First-principles data

| Formula | Space group | Theory | Result |
|---|---|---|---|
| VPd | P2/m | DFT-PBEsol | B_0 223 GPa |
| TaNbC2 (tantalum niobium carbide) | Pmmn | DFT-r2SCAN | calculated E_g 0.00 eV |